Computed values

Sc6TeSSe (Cm) / SG4 (remark: doubtful: it includes the strain energy of another functional's geometry) / energy of mixing from Sc6Te2Se and Sc6S2Se in the C2/m structure: 9.326 meV/atom